Computed values

According to DFT (r2SCAN), ordered Hf2.5Zr2.5Sn3 (space group Amm2) has a product of resistivity and electron mean free path along the least favourable axis of 38.3 ×10⁻¹⁶ Ω m².
At the DFT (r2SCAN) level, YMgRhSi2 (space group C2/m) shows an absorption cross section per unit volume of a small sphere in water from 400 to 700 nm of 14 μm²/μm³ and an absorption cross section per unit volume of a small sphere in water from 700 to 1350 nm of 5.8 μm²/μm³.
According to DFT (r2SCAN), MgP2 (space group Cmce) has an enthalpy of formation of -0.47 eV per atom.
At the DFT (r2SCAN) level, Sr2In5Sn (space group I4mm) shows a mean Bader effective charge QB of Sr of 1.35 e, a mean Bader effective charge QB of In of -0.36 e and a mean Bader effective charge QB of Sn of -0.89 e.
According to DFT (r2SCAN), Sc6As2S (space group C2/m) has a product of resistivity and electron mean free path along the least favourable axis of 75.1 ×10⁻¹⁶ Ω m².
According to DFT (r2SCAN), VCr6Mn2 (space group C2/m) has a ⟨V_Bader⟩(V) of 11.7 Å3, a ⟨V_Bader⟩(Cr) of 13.2 Å3 and a ⟨V_Bader⟩(Mn) of 13.8 Å3.
According to DFT (r2SCAN), La2YSbO7 (space group Imma) has an electric field gradient Vzz at Y of 10.9 ×10²¹ V/m², a ηQ(Y) of 0.45, an electric field gradient Vzz at Sb of 10.9 ×10²¹ V/m², a ηQ(Sb) of 0.33, a size of the Sb NMR quadrupolar coupling CQ of 143 MHz and a highest nuclear quadrupole resonance frequency of antimony of 42.1 MHz.
According to DFT (r2SCAN), Ti5B2As (space group I4/mcm) has a n(Ti 3d) per atom summed over filled states of 2.9, a Ti 3d-band center vs. EF (occupied states) of -1.64 eV, a n(B 2p) per atom summed over filled states of 2.8, a B 2p-band center vs. EF (occupied states) of -2.88 eV, a n(As 4s) per atom summed over filled states of 1.5 and an As 4s-band center vs. EF (occupied states) of -12.18 eV.
At the r2SCAN+rVV10 level, NaAuBr4·2H2O (space group Pnma) shows a n(Au 5d) per atom summed over filled states of 9.2, a band center ε_5d − E_VBM of occupied Au states of -3.80 eV, a n(O 2p) per atom summed over filled states of 5.0, a band center ε_2p − E_VBM of occupied O states of -4.33 eV, a n(H 1s) per atom summed over filled states of 0.4 and a band center ε_1s − E_VBM of occupied H states of -7.24 eV.
At the hybrid DFT (HSE06) level, NdCuSn (space group P63mc) (remark: 4f levels left out) shows a calculated E_gap of 0.00 eV.
At the r2SCAN+U level, Y2NpO6 (space group Immm) shows an electric field gradient Vzz at Y of 3.14 ×10²¹ V/m² and a ηQ(Y) of 0.63.
According to r2SCAN+rVV10 shifted to the HSE06 gap, Ba2SrAl2As4 (space group C2/m) has a n∞ of 3.02, an electronic dielectric constant of 9.10, an index of refraction at 589 nm of 3.67, a Δn (long-wavelength limit) of 0.163, a birefringence at 589 nm of 0.734 and a direct optical absorption onset E_onset at 1 μm⁻¹ of 1.20 eV.
At the DFT (r2SCAN) level, LaGdCu2O2Te2 (space group P4mm) shows an energy above the convex hull of 29 meV atom⁻¹, a cohesive energy Ec of 5.27 eV per atom, a crystal density of 7.48 g/cm^3 and an energy of formation including the spin-orbit interaction of -2.022 eV per atom.
At the r2SCAN+rVV10 level, K2LiSrCl5 (space group Cmc21) shows an enthalpy of formation of -2.45 eV per atom.
According to DFT (r2SCAN), PtAg2Zn3 (space group Cmmm) has an enthalpy of formation of -0.23 eV per atom.
At the r2SCAN+rVV10 level, the 119Sn Mössbauer spectrum of In2Sn3F8 (space group C2/c) shows an average Mössbauer isomer shift (IS) referenced to CaSnO3 or SnO2 of 3.13 mm/s.
According to r2SCAN+rVV10 shifted to the HSE06 gap, C9H14N3O10S3Tb (space group P-1) (remark: 4f levels left out) has a direct optical absorption onset E_onset at 1 μm⁻¹ of 4.50 eV, a calculated excess of the optical onset over the energy gap of 0.02 eV, a direct optical absorption onset E_onset at 10 μm⁻¹ of 4.51 eV, a coefficient of direct absorption for 589 nm light of 0.00 per μm and an ideal solar cell efficiency for a 0.5 μm thick absorber with direct absorption only of 0.0 %.
According to DFT (r2SCAN), WFeP8 (space group P-31c) has an absorption cross section per unit volume of a small sphere in water from 400 to 700 nm of 6.1 μm²/μm³ and an absorption cross section per unit volume of a small sphere in water from 700 to 1350 nm of 2.3 μm²/μm³.
At the DFT (r2SCAN) level, Pd8PtAs2 (space group C2/m) shows a product of resistivity and electron mean free path along the least favourable axis of 18.7 ×10⁻¹⁶ Ω m².
According to DFT (r2SCAN), Y2InSi2 (space group Pbam) has an enthalpy of formation of -0.74 eV per atom.
According to DFT (r2SCAN), La3Zn2Sn (space group P-3m1) has a spectral reflectance R(λ) at 450 nm of 55 %, a spectral reflectance R(λ) at 550 nm of 56 %, a spectral reflectance R(λ) at 633 nm of 56 % and a spectral reflectance R(λ) at 650 nm of 56 %.
According to r2SCAN+U, Sr2AcCoO5 (space group I4/mcm) has an electron effective mass for density of states calculations of 24 m0, an effective density of states in the conduction band at 300 K of 2.9e+21 per cm³, a gap to the next-higher conduction band in the same spin channel of 0.00 eV, an effective mass (holes) of 1.9 m0, a hole density-of-states effective mass of 2.5 m0 and a hole effective density of states (Nv) at 300 K of 9.9e+19 per cm³.
At the DFT (r2SCAN) level, MgFe4Al8 (space group I4/mmm) shows an enthalpy of formation of -0.22 eV per atom.
According to DFT (r2SCAN), Hf4Ag3Au (space group P4mm) has an elastic modulus c11 of 237 GPa, an elastic modulus c12 of 56.3 GPa, an elastic modulus c13 of 112 GPa, an elastic modulus c33 of 174 GPa, an elastic modulus c44 of 78.4 GPa and an elastic modulus c66 of 34.6 GPa.
At the DFT (r2SCAN) level, SrMgAgGa2 (space group Imm2) shows a N_4d(EF) of Sr in states/(eV·Sr atom) of 0.57, a N_4d(EF) of Ag in states/(eV·Ag atom) of 0.048, a N_4s(EF) of Ga in states/(eV·Ga atom) of 0.038 and a N_4p(EF) of Ga in states/(eV·Ga atom) of 0.50.
In experiments on Ga2Se3 (Cc), the band gap is 1.98 eV (β, 300 K, electrical). According to hybrid DFT (HSE06), beta-Ga2Se3 (space group Cc) has a calculated direct gap Eg^dir of 2.11 eV and a bandgap calculated with spin–orbit coupling (SOC) of 2.07 eV.
At the DFT (r2SCAN) level, Eu3VO5(OH)3 (space group P21/m) shows an electric field gradient Vzz at V of 4.15 ×10²¹ V/m², a ηQ(V) of 0.27, a size of the V NMR quadrupolar coupling CQ of 5.21 MHz and a highest nuclear quadrupole resonance frequency of vanadium of 1.11 MHz.
At the DFT (r2SCAN) level, ZrPt5Si (space group P4/mmm) shows an unscreened free-carrier plasma energy ħω_p of 3.11 eV, a minimum principal-axis bare plasma energy ħω_p,min of 3.05 eV, a lowest plasmon energy of 22.02 eV, an αs (opaque sample) of 44 %, a visible light transmission (VLT) through a 10 nm film of 13 % and a bandwidth of hyperbolic dispersion of 0.00 eV.
According to DFT (r2SCAN), YNiSn (space group P-62m) has an unscreened free-carrier plasma energy ħω_p of 2.87 eV, a minimum principal-axis bare plasma energy ħω_p,min of 2.38 eV, a lowest plasmon energy of 14.38 eV, a plasmonic quality factor −ε1/ε2 at 633 nm of 0.09, an αs (opaque sample) of 46 % and a visible light transmission (VLT) through a 10 nm film of 28 %.
According to r2SCAN+rVV10, K2OsBr2Cl4 (space group C2/m) has a mh* along b of 2.0 m0, a hole effective mass at 19° from the normal to the ab plane of 3.0 m0 and a hole eff. mass (19° from a) of 9.6 m0.
At the DFT (r2SCAN) level, Mg6RhAg (space group I4/mmm) shows an unscreened free-carrier plasma energy ħω_p of 5.99 eV, a minimum principal-axis bare plasma energy ħω_p,min of 4.27 eV, a lowest plasmon energy of 10.91 eV, a plasmonic quality factor −ε1/ε2 at 633 nm of 0.62, an αs (opaque sample) of 27 % and a visible light transmission (VLT) through a 10 nm film of 22 %.
At the DFT (r2SCAN) level, Rb3Li2RhF9 (space group P-3m1) shows a hole effective density of states (Nv) at 300 K of 1.5e+21 per cm³, a splitting between the top valence band and the next same-spin band of 0.00 eV and a splitting between the highest spin-up and highest spin-down valence states of 0.34 eV.